{"formula": "aqueous conversion of [Sr(C6H6O7)(H2O)6] (dodecahedral, singlet, ligand bound by 2 carboxyl O, protonated at alcohol O and carboxyl O) to [Sr(C6H6O7)(H2O)7] (dodecahedral, singlet, ligand bound by 1 carboxyl O, protonated at alcohol O and carboxyl O)", "case": "balanced by liquid water; ligand, in any protonation state: citrate", "xc": "ωB97M-V/SMD//B3LYP-D4 with no outer waters", "remark": "not checked against measurements", "standard Gibbs energy change at 25 °C [kJ/mol]": 7.5}
{"formula": "aqueous conversion of [MoO(C6H4O2)(C6H5O2)2] (distorted octahedral, singlet, ligand bound by 4 phenolic O and 1 phenolic OH, protonated at coordinated phenolic O and phenolic O) to [MoO2(C6H5O2)2(C6H6O2)] (octahedral, singlet, ligand bound by 2 phenolic O and 2 phenolic OH, protonated at coordinated phenolic O ×2 and phenolic O ×2)", "case": "balanced by liquid water; ligand, in any protonation state: catecholate", "xc": "r2SCAN-D4/SMD//B3LYP-D4 with no outer waters", "remark": "not checked against measurements", "standard Gibbs energy change at 25 °C [kJ/mol]": 42.8}